Simulation summary

At the HSE06 on r²SCAN geometries level, an O atom (bonded to 1 In and 2 Ga at 1.85 to 2.09 Å) in amorphous InGaZnO4 (cooled at 270 K/ps) (defect-free, quenched sample 6) (remark: such values missed their lab check; a learned potential made the glass) shows a C_Q(¹⁷O) of 6.31 MHz.